Calculated properties

Calculations on the intermetallic ThMnCo$_4$(11$\bar{2}$1) surface (P$\bar{6}$m2, hexagonal) with r²SCAN yield an electron work function of 3.76 eV.
With r²SCAN, we obtain for the (11$\bar{2}$) surface of sodium chromium sulfide (NaCr$_2$S$_4$) (P2/m, monoclinic) an electron work function of 5.18 eV.